compound & system & theory & remark & bond length Cl-Zn (to the surface) [Å] & height above the adsorbate-free surface's top heavy atom [Å] \\
\hline
hydroxylated wurtzite ZnO(0001) surface with 5.6 OH per nm² in bridge sites & Cl atom (bonded to Zn of the surface) of reacted SiH2Cl2 (split into ClH2Si (on O) and Cl (on Zn)), adsorbed at a surface density of 0.92 × 10¹⁴ per cm² & r2SCAN+rVV10 & the slab has an unscreened polarization field; other products may be lower & 2.38 & 0.6 \\